{"formula": "Mo4TaW", "sg": "C2/m, No. 12", "xc": "PET-OMAD-S (machine-learned potential)", "largest normal-mode wavenumber at the simulation cell's Brillouin-zone center [cm⁻¹]": 263.6}
{"formula": "CuLa3Se7Sn", "sg": "P63, No. 173", "xc": "DFT-LDA", "volume per atom [Å³ per atom]": 25.0}
{"formula": "CsHO", "sg": "Cmc21, No. 36", "case": "biaxial ε∥ = +3%, (001) plane", "xc": "r²SCAN", "remark": "without LO-TO splitting", "highest optical phonon frequency at Γ [cm⁻¹]": 3649}
{"formula": "CoGe3Y2", "sg": "Cm, No. 8", "xc": "DFT-LDA", "remark": "doubtful: it includes the strain energy of another functional's geometry", "ΔEf [eV per atom]": -0.73}
{"formula": "Cr3VCN", "sg": "Imm2", "xc": "r²SCAN", "lowest optical phonon frequency at Γ (imaginary shown as negative) [cm⁻¹]": 101.2}
{"formula": "RuPtZnAl", "sg": "F-43m", "xc": "N12", "lowest optical phonon frequency at Γ (imaginary shown as negative) [cm⁻¹]": 158.4}
{"formula": "NbRuTiW", "sg": "Pmmm, No. 47", "xc": "AM05", "ΔEf [eV per atom]": -0.25}
{"formula": "Al3Ni5", "sg": "Cmmm, No. 65", "case": "(010) biaxial strain, ε∥ = +3%, ε⊥ = 0", "xc": "CHGNet 0.3.0 (machine-learned potential)", "remark": "doubtful: it relaxed to a cell whose proportions differ from the given one's by over 8%", "strain energy [meV/atom]": 23.52, "average in-plane stress (tensile positive) [GPa]": 10.09}
{"formula": "SSe2TeZn4", "sg": "I-42m, No. 121", "case": "-3% [001] uniaxial strain", "xc": "r²SCAN", "volume per atom [Å³ per atom]": 23.0}
{"formula": "Cs2PdH6", "sg": "Fm-3m", "xc": "MACE-MPA-0 (machine-learned potential)", "volume per atom [Å³ per atom]": 20.1}
{"formula": "Li2ZrCl6", "sg": "R-3", "xc": "optB88-vdW", "volume per atom [Å³ per atom]": 22.3}
{"formula": "Sr2SBr2", "sg": "R-3m", "xc": "HSE06+D3", "a [Å]": 4.391, "unit-cell edge length c [Å]": 29.77, "crystallographic density Dx [g/cm^3]": 3.679, "average nearest-neighbour interatomic distance [Å]": 3.025}
{"formula": "C3V2W2", "sg": "Imm2, No. 44", "xc": "PET-OMat-S (machine-learned potential)", "B0 [GPa]": 282}
{"formula": "Cu2MoNi", "sg": "P4mm, No. 99", "xc": "HSE", "lowest optical phonon frequency at Γ (imaginary shown as negative) [cm⁻¹]": 126.6}
{"formula": "Ni2AgGa2", "sg": "P-3m1", "xc": "DFT-LDA", "volume per atom [Å³ per atom]": 13.9}
{"formula": "GaLiPdZr", "sg": "F-43m, No. 216", "xc": "r²SCAN0", "theoretical smallest direct gap [eV]": 2.474}